{"compound": "Ca₆Sb₂AsP", "space_group": "P2₁/c, no. 14", "method": "r²SCAN+rVV10", "cell volume per atom [Å3/atom]": 31.0}